Computed values

With MACE-MPA-0 (machine-learned potential), we obtain for Zr4TiSn3O16 [Pmm2] (remark: doubtful: the cell and its end members may not have kept one structure) an energy of mixing from ZrTiO4 and ZrSnO4 in the Pmma structure of 0.824 meV/atom.